Calculated properties

the gas-phase protolysis Co(acac)2 + (CH3)2NNH2 → Co(CH3N(CH3)NH)(acac) + Hacac, Hacac: acetylacetone (enol), acac: acetylacetonate by ωB97X-D3(BJ) => Co-O distance (reacting bond in the first reactant) 1.95 Å, Co-O Mayer bond order (reacting bond in the first reactant) 0.97, Hirshfeld charge on the Co in the first reactant 0.43 e, H-N distance (reacting bond in the second reactant) 1.01 Å, H-N Mayer bond order (reacting bond in the second reactant) 0.99